SiH2Cl adsorbed on Si-terminated IrSi(011) (axes b < a < c) precovered with 7.6 Si per nm², 1.57 nm² cell / optB88-vdW//rev-vdW-DF2 (remark: the same calculation in rev-vdW-DF2 missed its lab check on clean surfaces) / formation energy (against SiH4(g), HCl(g) and H2(g)) -1.65 eV / change in adsorption energy from the clean surface (positive if weaker) 0.67 eV
a (001) superlattice of perovskite SrTiO3 and SrZrO3, 1 and 3 cation planes in turn, stress-free, space group Pc, pseudocubic axes a ≤ b / LDA (remark: the same calculation in PBEsol on the r2SCAN+rVV10 structure missed its lab check) / optical permittivity along a 4.82 / optical permittivity along b 4.82 / optical permittivity along c 4.90